DFT results

Within DFT-PBEsol, C incorporated on the N sublattice (C(N)) (site 1 of 7) in Y2Sc2In3N7 (Imm2) (7.14% C) (remark: doubtful: the moment doesn't fit the electron count, so bands are partly filled on this k-mesh) is found to have a net spin magnetic moment per cell of 0.624 μ_B and a largest local spin magnetic moment μ_spin of 0.200 μ_B.

Within optB86b-vdW, the (010) facet of ordered Si0.25Ge0.75 (Imm2) (13.1 Å film, hydrogen-capped) is found to have a theoretical bandgap of 0.3 eV.

A neutral Ba-on-Sr antisite in BaSr2Hf3O9 (P4/mmm) (30-atom cell, from the pure elements) was studied in PET-OMat-S (machine-learned potential), where its formation enthalpy equals 0.0 eV.

Within DFT-PBEsol, a neutral W antisite on the Ta site (W(Ta)) in TiTaW (Imma) (36-atom cell, from the pure elements) is found to have a formation enthalpy of 0.4 eV.

A slab model of the (001) surface of MnP (about 9 Å thick, with As for the outermost P) was studied in DFT-PBEsol (remark: doubtful: the cells may be in different spin or electronic states, so their differences needn't come from the stated change), where its density of states within about 0.2 eV of the Fermi energy equals 0.743 states/eV per atom, its spin polarization P close to the Fermi level equals -12.97 % and its largest local spin magnetic moment μ_spin equals 2.088 μ_B.

Y4In3Cu (Im-3m) was studied in DFT-r2SCAN, where its mean atomic volume equals 25 Å³ per atom.

Fe4Co (I4/m) was studied in DFT-HSE06, where its largest local spin magnetic moment μ_spin equals 3.085 μ_B.

Within PET-MAD-S 1.6 (machine-learned potential), La4N3H2F (P2/m) (remark: doubtful: the cell and its end members may not have kept one structure) is found to have a ΔE_mix vs. P2/m La4N3F3 and P2/m La4N3H3 of 6.670 meV atom⁻¹.

AuZnP3 (C2/m) was studied in DFT-PBEsol, where its a-axis length equals 5.969 Å, its cell parameter along the b axis equals 14.74 Å, its lattice parameter c equals 4.612 Å and its β (conventional cell) equals 117.8 degrees.

Within DFT-PBE, Pb incorporated on the In sublattice (Pb(In)) (site 3 of 3) in ScIn3O6 (R3) (1 in 12) (remark: doubtful: it includes the strain energy of another functional's geometry) is found to have a substitutional energy of 2.2 eV.

The (100) facet of WGeSi (I4mm) (6.5 Å film) was studied in optB88-vdW, where its theoretical bandgap equals 0.0 eV.

Within DFT-PBEsol, a neutral O monovacancy (V(O)) (site 1 of 3) in GeTi3O8 (C2/m) (48-atom cell, from the pure elements) is found to have a formation enthalpy of 3.9 eV.